Calculated properties

| Compound | Case | Method | Remark | Result |
|---|---|---|---|---|
| clean Co(0001) surface | reaction Mo(MeCp)(CO)2(NO) → O* + C8H7MoNO2* (Mo(MeCp)(CO)2(NO) = dicarbonyl(methylcyclopentadienyl)(nitrosyl)molybdenum), 0.84 nm² cell, gas at 10 Pa | transition-state theory on rev-vdW-DF2//r²SCAN+rVV10 | this method missed its lab check on sticking probabilities; other bonds change too; with estimated vibrations | base-10 logarithm of the per-site net rate in s⁻¹ at 150 °C, assuming no competing reactions 4.2; base-10 logarithm of the per-site net rate in s⁻¹ at 250 °C, assuming no competing reactions 4.2; base-10 logarithm of the per-site net rate in s⁻¹ at 350 °C, assuming no competing reactions 4.1; base-10 logarithm of the per-site net rate in s⁻¹ at 450 °C, assuming no competing reactions 4.1 |
| bare Ru(0001) | reaction Ru(chd)(CO)3 → Ru(chd)(CO)3* (between the inhibitors; Ru(chd)(CO)3 = tricarbonyl(1,3-cyclohexadiene)ruthenium) at a full inhibitor layer of ethanol (bound by EtOH → C2H5O* + ½ H2; 5.7 per nm²), less one molecule per cell,, 1.57 nm² cell, gas at 10 Pa | transition-state theory on rev-vdW-DF2//r²SCAN+rVV10 | not checked against measurements; from a constrained structure, not a true saddle; other bonds change too; the top may be a constrained point on the way into the layer; with estimated vibrations | base-10 logarithm of the per-site net rate in s⁻¹ at 150 °C, assuming no competing reactions -11.2; base-10 logarithm of the per-site net rate in s⁻¹ at 250 °C, assuming no competing reactions -9.7; base-10 logarithm of the per-site net rate in s⁻¹ at 350 °C, assuming no competing reactions -8.7 |
| amorphous SiO<sub>2</sub> with 4.1 OH/nm² | reaction O-H* + Ru(EtCp)2 → O-Ru(EtCp)* + EtCpH (Ru(EtCp)2 = bis(ethylcyclopentadienyl)ruthenium) at a full inhibitor layer of CF3COOH (bound by CF3COOH + OH* → C2O2F3* + H2O; 3.4 per nm²), 1.45 nm² cell, gas at 10 Pa | transition-state theory on ωB97M-V//r²SCAN+rVV10 | not checked against measurements; a higher saddle may lie on the way; crowded by its periodic images; from a constrained structure, not a true saddle; one patch of a glass that a learned potential made; the separated products may be too high; the slab has a lower form; with estimated vibrations | base-10 logarithm of the per-site net rate in s⁻¹ at 150 °C, assuming no competing reactions -39.3; base-10 logarithm of the per-site net rate in s⁻¹ at 250 °C, assuming no competing reactions -32.4; base-10 logarithm of the per-site net rate in s⁻¹ at 350 °C, assuming no competing reactions -27.7 |
| clean Cu(111) surface | reaction CoCp2 → Co(C5H5)* + C5H5* (CoCp2 = bis(cyclopentadienyl)cobalt) at a full inhibitor layer of acetylacetone (enol) (bound by Hacac → C5H7O2* + ½ H2; 2.7 per nm²), less one molecule per cell,, 1.48 nm² cell, gas at 10 Pa | transition-state theory on r²SCAN+rVV10 | not checked against measurements; an unconfirmed saddle; the inhibitors move aside, over an unknown barrier; with estimated vibrations | base-10 logarithm of the per-site net rate in s⁻¹ at 150 °C, assuming no competing reactions -6.1; base-10 logarithm of the per-site net rate in s⁻¹ at 250 °C, assuming no competing reactions -4.8; base-10 logarithm of the per-site net rate in s⁻¹ at 350 °C, assuming no competing reactions -4.3 |
| amorphous Si3N4 with 4.3 NH2 and 4.3 NH per nm² | reaction C3H7Cl2Si* + H2 → C3H8Cl2Si + H* at a full inhibitor layer of trichloro(propyl)silane (bound by Si(nPr)Cl3 + H* → SiC3H7Cl2* + HCl; 2.6 per nm²), 1.16 nm² cell, gas at 10 Pa | transition-state theory on rev-vdW-DF2//r²SCAN+rVV10 | r2SCAN+rVV10 missed its lab check on layers' densities and losses; a higher saddle may lie on the way; its edge-sharing tetrahedra may be unusually reactive; one patch of a glass that a learned potential made; the loss may only thin the layer; the slab has a lower form | base-10 logarithm of the per-site net rate in s⁻¹ at 150 °C, assuming no competing reactions -21.4; base-10 logarithm of the per-site net rate in s⁻¹ at 250 °C, assuming no competing reactions -16.8; base-10 logarithm of the per-site net rate in s⁻¹ at 350 °C, assuming no competing reactions -13.8; base-10 logarithm of the per-site net rate in s⁻¹ at 450 °C, assuming no competing reactions -11.5 |
| amorphous Ta2O5 with 4.7 OH per nm² | reaction O-H* + RuO4 → O-RuO3(OH)*, 1.27 nm² cell, gas at 10 Pa | transition-state theory on r²SCAN+rVV10 | this method missed its lab check on sticking probabilities; a lower path may exist; one patch of a glass that a learned potential made; the product can fall back, so it assumes a further step that takes 1 s; the slab has a lower form | base-10 logarithm of the per-site net rate in s⁻¹ at 150 °C, assuming no competing reactions -18.2; base-10 logarithm of the per-site net rate in s⁻¹ at 250 °C, assuming no competing reactions -17.3; base-10 logarithm of the per-site net rate in s⁻¹ at 350 °C, assuming no competing reactions -16.7; base-10 logarithm of the per-site net rate in s⁻¹ at 450 °C, assuming no competing reactions -16.2 |
| amorphous TiO<sub>2</sub> with 4.1 OH/nm² | reaction O-H* + HfCl4 → O-HfCl3* + HCl at a full inhibitor layer of butylphosphonic acid (bound by BuPO3H2 + OH* → PC4H10O3* + H2O; 3.4 per nm²), less one molecule per cell,, 1.46 nm² cell, gas at 10 Pa | transition-state theory on r²SCAN+rVV10 | not checked against measurements; from a constrained structure, not a true saddle; one patch of a glass that a learned potential made; the products lie above the transition state; the reference layer relaxed to a lower form; with estimated vibrations | base-10 logarithm of the per-site net rate in s⁻¹ at 150 °C, assuming no competing reactions -14.8; base-10 logarithm of the per-site net rate in s⁻¹ at 250 °C, assuming no competing reactions -9.4; base-10 logarithm of the per-site net rate in s⁻¹ at 350 °C, assuming no competing reactions -7.3 |
| amorphous HfO2 with 6.7 OH per nm² | reaction OH* + Hthd → thd* + H2O (Hthd = 2,2,6,6-tetramethyl-3,5-heptanedione (enol)), 2.39 nm² cell, gas at 10 Pa | transition-state theory on rev-vdW-DF2//r²SCAN+rVV10 | this method missed its lab check on sticking probabilities; no saddle was found; one patch of a glass that a learned potential made; other bonds change too; with estimated vibrations | base-10 logarithm of the per-site net rate in s⁻¹ at 150 °C, assuming no competing reactions 3.8; base-10 logarithm of the per-site net rate in s⁻¹ at 250 °C, assuming no competing reactions 3.7; base-10 logarithm of the per-site net rate in s⁻¹ at 350 °C, assuming no competing reactions 3.3; base-10 logarithm of the per-site net rate in s⁻¹ at 450 °C, assuming no competing reactions 3.0 |
| clean W(110) surface | reaction Ta(NtBu)(NMe2)3 → Ta(NtBu)(NMe2)2* + NMe2* (Ta(NtBu)(NMe2)3 = (tert-butylimido)tris(dimethylamido)tantalum) at a full inhibitor layer of aniline (bound by aniline → C6H6N* + ½ H2; 2.0 per nm²), less one molecule per cell,, 1.48 nm² cell, gas at 10 Pa | transition-state theory on optB88-vdW//r²SCAN+rVV10 | not checked against measurements; an unconfirmed saddle; the product can fall back, so it assumes a further step that takes 1 s; with estimated vibrations | base-10 logarithm of the per-site net rate in s⁻¹ at 150 °C, assuming no competing reactions -1.2; base-10 logarithm of the per-site net rate in s⁻¹ at 250 °C, assuming no competing reactions -0.8; base-10 logarithm of the per-site net rate in s⁻¹ at 350 °C, assuming no competing reactions -2.6 |
| amorphous InGaZnO4 with 6.9 OH per nm² | reaction O-H* + Hf(NMe2)4 → O-Hf(NMe2)3* + HNMe2 (Hf(NMe2)4 = tetrakis(dimethylamido)hafnium) at a full inhibitor layer of butanethiol (bound by BuSH + OH* → C4H9S* + H2O; 5.2 per nm²), less one molecule per cell,, 1.16 nm² cell, gas at 10 Pa | transition-state theory on HSE06-D3(BJ)//r²SCAN+rVV10 | not checked against measurements; a surface atom is drawn up, over an unknown barrier; an unconfirmed saddle; one patch of a glass that a learned potential made; the slab has a lower form; with estimated vibrations | base-10 logarithm of the per-site net rate in s⁻¹ at 150 °C, assuming no competing reactions -17.4; base-10 logarithm of the per-site net rate in s⁻¹ at 250 °C, assuming no competing reactions -15.1; base-10 logarithm of the per-site net rate in s⁻¹ at 350 °C, assuming no competing reactions -13.5 |
| H-capped silicon (100)-(2×1) surface, one H on each atom of the dimers | reaction Si-H* + HfI4 → Si-I* + HfHI3, 1.18 nm² cell, gas at 10 Pa | transition-state theory on r²SCAN+rVV10 | this method missed its lab check on sticking probabilities | base-10 logarithm of the per-site net rate in s⁻¹ at 150 °C, assuming no competing reactions -8.9; base-10 logarithm of the per-site net rate in s⁻¹ at 250 °C, assuming no competing reactions -7.5; base-10 logarithm of the per-site net rate in s⁻¹ at 350 °C, assuming no competing reactions -6.6; base-10 logarithm of the per-site net rate in s⁻¹ at 450 °C, assuming no competing reactions -5.8 |
| clean Mo(110) surface | reaction [C6H5N]H* + MoO2Br2 → [C6H5N]MoO2Br* + HBr at a full inhibitor layer of aniline (bound by aniline → C6H6N* + ½ H2; 2.6 per nm²), 1.54 nm² cell, gas at 10 Pa | transition-state theory on optB88-vdW//r²SCAN+rVV10 | not checked against measurements; with estimated vibrations | base-10 logarithm of the per-site net rate in s⁻¹ at 250 °C, assuming no competing reactions -5.7; base-10 logarithm of the per-site net rate in s⁻¹ at 400 °C, assuming no competing reactions -4.7; base-10 logarithm of the per-site net rate in s⁻¹ at 550 °C, assuming no competing reactions -4.1 |
| hydroxylated monoclinic ZrO2(-111), with 4.5 bridging OH per nm² | reaction O-H* + MoO2Cl2 → O-MoO2Cl* + HCl at a full inhibitor layer of acetylacetone (enol) (bound by Hacac + OH* → C5H7O2* + H2O; 3.0 per nm²), 1.33 nm² cell, gas at 10 Pa | transition-state theory on ωB97M-V//r²SCAN+rVV10 | not checked against measurements; with estimated vibrations | base-10 logarithm of the per-site net rate in s⁻¹ at 250 °C, assuming no competing reactions -4.5; base-10 logarithm of the per-site net rate in s⁻¹ at 400 °C, assuming no competing reactions -3.8; base-10 logarithm of the per-site net rate in s⁻¹ at 550 °C, assuming no competing reactions -3.4 |
| Cu2O(100) with 5.6 bridging OH per nm² (a model of copper's native oxide) | reaction Ru(tmm)(CO)3 → Ru(tmm)(CO)2* + CO (Ru(tmm)(CO)3 = tricarbonyl(trimethylenemethane)ruthenium) at a full inhibitor layer of ethanol (bound by EtOH + OH* → C2H5O* + H2O; 5.6 per nm²), less one molecule per cell,, 1.43 nm² cell, gas at 10 Pa | transition-state theory on r²SCAN+rVV10 | not checked against measurements; with estimated vibrations | base-10 logarithm of the per-site net rate in s⁻¹ at 150 °C, assuming no competing reactions -21.6; base-10 logarithm of the per-site net rate in s⁻¹ at 250 °C, assuming no competing reactions -17.8; base-10 logarithm of the per-site net rate in s⁻¹ at 350 °C, assuming no competing reactions -15.1 |
| TiN (100), bare | reaction [C4H9S]* + Mo(NtBu)2(NMe2)2 → NMe2* + [C4H9S]Mo(NtBu)2(NMe2) (Mo(NtBu)2(NMe2)2 = bis(tert-butylimido)bis(dimethylamido)molybdenum) at a full inhibitor layer of butanethiol (bound by BuSH → C4H9S* + ½ H2; 5.6 per nm²), 1.78 nm² cell, gas at 10 Pa | transition-state theory on optB88-vdW//r²SCAN+rVV10 | not checked against measurements; from a constrained structure, not a true saddle; the final products' energy is unknown; the reference layer relaxed to a lower form; with estimated vibrations | base-10 logarithm of the per-site net rate in s⁻¹ at 150 °C, assuming no competing reactions -98.9; base-10 logarithm of the per-site net rate in s⁻¹ at 250 °C, assuming no competing reactions -81.4; base-10 logarithm of the per-site net rate in s⁻¹ at 350 °C, assuming no competing reactions -69.5 |
| amorphous Al<sub>2</sub>O<sub>3</sub> with 7.2 OH/nm² | reaction [CH3O3S]* + MoO2Cl2 → Cl* + [CH3O3S]MoO2Cl at a full inhibitor layer of methanesulfonic acid (bound by MeSO3H + OH* → CH3SO3* + H2O; 3.6 per nm²), less one molecule per cell,, 1.11 nm² cell, gas at 10 Pa | transition-state theory on ωB97M-V//r²SCAN+rVV10 | not checked against measurements; one patch of a glass that a learned potential made; the slab has a lower form; with estimated vibrations | base-10 logarithm of the per-site net rate in s⁻¹ at 250 °C, assuming no competing reactions -5.7; base-10 logarithm of the per-site net rate in s⁻¹ at 400 °C, assuming no competing reactions -4.5; base-10 logarithm of the per-site net rate in s⁻¹ at 550 °C, assuming no competing reactions -3.7 |
| H/Si<sub>0.5</sub>Ge<sub>0.5</sub>(100)-(2×1) (two H per dimer, one on each atom) | reaction Ge-H* + SiH4 → Ge-SiH3* + H2, 1.22 nm² cell, gas at 10 Pa | transition-state theory on HSE06-D3(BJ)//r²SCAN+rVV10 | r2SCAN+rVV10 missed its lab check on sticking probabilities; one random arrangement of the alloy | base-10 logarithm of the per-site net rate in s⁻¹ at 150 °C, assuming no competing reactions -18.6; base-10 logarithm of the per-site net rate in s⁻¹ at 250 °C, assuming no competing reactions -14.5; base-10 logarithm of the per-site net rate in s⁻¹ at 350 °C, assuming no competing reactions -11.8; base-10 logarithm of the per-site net rate in s⁻¹ at 450 °C, assuming no competing reactions -9.8 |
| amorphous MoO<sub>3</sub> surface bearing 4.1 OH groups per square nanometer, a model of the native oxide on Mo metal | reaction O-H* + HfCp2Me2 → O-Hf(C5H5)2Me* + CH4 (HfCp2Me2 = bis(cyclopentadienyl)dimethylhafnium), 1.46 nm² cell, gas at 10 Pa | transition-state theory on HSE06-D3(BJ)//r²SCAN+rVV10 | r2SCAN+rVV10 missed its lab check on sticking probabilities; an upper limit; from a constrained structure, not a true saddle; one patch of a glass that a learned potential made; with estimated vibrations | base-10 logarithm of the per-site net rate in s⁻¹ at 150 °C, assuming no competing reactions -1.7; base-10 logarithm of the per-site net rate in s⁻¹ at 250 °C, assuming no competing reactions -1.8; base-10 logarithm of the per-site net rate in s⁻¹ at 350 °C, assuming no competing reactions -1.8; base-10 logarithm of the per-site net rate in s⁻¹ at 450 °C, assuming no competing reactions -1.8 |
| (0001) face of AlN with NH<sub>2</sub> on three quarters of the surface aluminum atoms and NH<sub>3</sub> on the remainder, after MoCl<sub>5</sub> converts one N-H* site to N-MoCl<sub>4</sub>* with loss of HCl | reaction MoCl4* + H2 → MoHCl3* + HCl, 1.00 nm² cell, gas at 10 Pa | transition-state theory on r²SCAN+rVV10 | not checked against measurements; the polar slab has an unscreened field; the precursor's own reaction is doubtful | base-10 logarithm of the per-site net rate in s⁻¹ at 150 °C, assuming no competing reactions -13.0; base-10 logarithm of the per-site net rate in s⁻¹ at 250 °C, assuming no competing reactions -10.0; base-10 logarithm of the per-site net rate in s⁻¹ at 350 °C, assuming no competing reactions -7.9; base-10 logarithm of the per-site net rate in s⁻¹ at 450 °C, assuming no competing reactions -6.3 |
| amorphous WO<sub>3</sub> with an OH density of 4.1 nm⁻², as a model of native W oxide | reaction O-H* + Hf(NMe2)4 → O-Hf(NMe2)3* + HNMe2 (Hf(NMe2)4 = tetrakis(dimethylamido)hafnium) at a full inhibitor layer of (dimethylamino)trimethylsilane (bound by SiMe3(NMe2) + H* → SiC3H9* + C2H7N; 2.7 per nm²), 1.46 nm² cell, gas at 10 Pa | transition-state theory on HSE06-D3(BJ)//r²SCAN+rVV10 | not checked against measurements; a surface atom is drawn up, over an unknown barrier; from a constrained structure, not a true saddle; one patch of a glass that a learned potential made; the true top may be higher; with estimated vibrations | base-10 logarithm of the per-site net rate in s⁻¹ at 150 °C, assuming no competing reactions -32.3; base-10 logarithm of the per-site net rate in s⁻¹ at 250 °C, assuming no competing reactions -27.2; base-10 logarithm of the per-site net rate in s⁻¹ at 350 °C, assuming no competing reactions -23.6 |